First-principles data

Compound; Case; Theory; Remark; Result
SiH₃(ads) on (Ni,Si)-terminated NiSi(111) with preadsorbed Ni (7.8 nm⁻²); slab cell with a surface area of 1.16 nm²; r²SCAN+rVV10//rev-vdW-DF2; "the same calculation in rev-vdW-DF2 missed its lab check on clean surfaces; an adsorbed state may be short-lived"; "energy of formation from SiH₄(g) and H₂(g) -1.89 eV; change in adsorbate binding energy from the clean surface (positive = weakened, negative = strengthened) -0.92 eV"
substitutional oxygen on the carbon site in the vicinity of the polar-face 4H-SiC/SiO₂ interface; 0.1 Å into the amorphous SiO2 from interface 2, the C face, (000-1), of 4H-SiC against SiO2, at a site bonded to 4 Si, Fermi level at the VBM of 4H-SiC, against O2 molecules and graphite; HISS; "one site in one model; not checked against measurements"; "defect formation energy in charge state +2 -4.50 eV; defect formation energy in charge state +1 -2.53 eV; defect formation energy in charge state 0 -0.39 eV"
nitrogen incorporated in place of oxygen in an amorphous In-Ga-O network (In-to-Ga ratio of 1 to 5); mean over sites, EF = E_CBM, vs. ½N₂ and ½O₂; r2SCAN; "a learned potential made the glass; not checked against measurements, and a related check on crystals missed"; "formation energy in charge state +1 5.68 eV; formation energy in charge state -1 3.69 eV"
extra O atom at an interstitial site near the amorphous HfO₂/amorphous InGaZnO₄ interface; 3.2 Å into the amorphous HfO2 from interface 2, bonded to 1 Hf + 1 O at charge +2, bonded to 1 Ga + 2 In + 1 Zn at charge -2, Fermi level at the VBM of amorphous InGaZnO4, against O2 molecules; HISS; "one site in one model; the defect moves or rebonds away from this site; its depth differs with its charge; not checked against measurements"; defect formation energy in charge state -1 4.11 eV
a Ga vacancy near the interface of SiO2 on GaN(1-100); 0.6 Å into the GaN from interface 2, at a site bonded to 3 N + 1 O, Fermi level at the VBM of GaN, against α-Ga; HISS; "one site in one model; not converged with the cell's size; a hybrid's energy for a metal is a doubtful reference; not checked against measurements"; defect formation energy in charge state -3 16.16 eV
H_i near the interfaces of the Hf₀.₅Zr₀.₅O₂/SiO₂/Si(001) stack; 2.1 Å into the amorphous SiO2 from interface 2, the first interface of SiO2 with Hf0.5Zr0.5O2, bonded to 1 O at charge +1, bonded to 1 Hf at charge -1, Fermi level at the VBM of Si, against H2 molecules; HISS; "one site in one model; not converged with the cell's size; not checked against measurements"; defect formation energy in charge state +1 -0.03 eV
interstitial hydrogen near the Si₂N₂O/Si(001) heterointerface; 2.7 Å into the Si from interface 1, bonded to 1 N at charge +1, bonded to 1 Si at charge -1, Fermi level at the VBM of Si, against H2 molecules; HSE06; "one site in one model; not checked against measurements"; "defect formation energy in charge state 0 1.46 eV; defect formation energy in charge state -1 2.12 eV"
OH on Al-terminated NiAl(100); -; rev-vdW-DF2; this method missed its lab check; energy of formation from H₂O(g) and H₂(g) -1.89 eV
Rh(C2H4)2Cp adsorbed on Rh(211) precovered with 11.2 H per nm²; slab cell with a surface area of 1.78 nm²; optB88-vdW//rev-vdW-DF2; the same calculation in rev-vdW-DF2 missed its lab check on clean surfaces; "formation energy (against Rh(C2H4)2Cp(g)) -2.03 eV; change in adsorbate binding energy from the clean surface (positive = weakened, negative = strengthened) 0.87 eV"
CH₂OH(ads) on I-precovered Mo(110) with an I areal density of 6.2 × 10^14 cm⁻²; slab cell with a surface area of 1.12 nm²; r²SCAN+rVV10//rev-vdW-DF2; the same calculation in rev-vdW-DF2 missed its lab check on clean surfaces; "formation energy E_f with respect to gaseous CH₄, H₂O and H₂ 1.43 eV; change in adsorbate binding energy from the clean surface (positive = weakened, negative = strengthened) 0.96 eV"
P_Si near the Si₄O₅N₂/Si(001) interface; 1.6 Å into the amorphous Si4O5N2 from interface 2, at a site bonded to 1 N + 3 O, Fermi level at the VBM of Si, against black P and Si; r2SCAN; "one site in one model; includes a wider rearrangement of the stack; not checked against measurements"; "defect formation energy in charge state 0 3.74 eV; defect formation energy in charge state -1 4.82 eV"
interstitial H near the interface of amorphous Al2O3 on ZnO(11-20); 2.3 Å into the ZnO from interface 1, bonded to 1 O at charge +1, bonded to 2 Zn at charge -1, Fermi level at the VBM of ZnO, against H2 molecules; HSE06; "one site in one model; not checked against measurements"; "defect formation energy in charge state +1 -2.65 eV; defect formation energy in charge state 0 2.62 eV; defect formation energy in charge state -1 4.16 eV"